PBEsol gives a Pb dopant on a Co site in full-Heusler FeCo₂Ge (1 in 16) a D(E) averaged from about 0.4 eV below to about 0.4 eV above E_F of 1.040 states/eV per atom, a spin polarization near the Fermi level of -62.54 %, a net spin magnetisation per cell of 41.27 μ_B and a largest on-site spin moment of 2.799 μ_B.
HSE06 predicts that a neutral Sc vacancy in Sc2HfB6 in P6/mmm (27-atom cell) has a D(E) averaged from about 0.4 eV below to about 0.4 eV above E_F of 0.177 states/eV per atom.
N12 predicts that a neutral vacancy on the Pd sublattice (site 3 of 4) in Mn₂Pd₉Al in P4/mmm, no. 123 (48-atom cell) has a D(E) averaged from about 0.4 eV below to about 0.4 eV above E_F of 0.846 states/eV per atom, a spin polarization near the Fermi level of 4.73 %, a net spin magnetisation per cell of 34.36 μ_B and a largest on-site spin moment of 3.735 μ_B.
HSE12s predicts that a Pt dopant on an Ir site in L12 VIr₃ (1 in 24) has a D(E) averaged from about 0.4 eV below to about 0.4 eV above E_F of 0.362 states/eV per atom.